With PBEsol on HSE06 geometries, we obtain for Ti-site W in rutile TiO2 (charge +1, spin 1/2, about D2h symmetry, nucleus: Ti with 6 O at 1.93 to 1.99 Å, 2.98 Å from the atom with the most spin, mean of 2 alike) (remark: not checked against measurements) a quadrupole coupling eQVzz/h of ⁴⁷Ti of -10.3 MHz.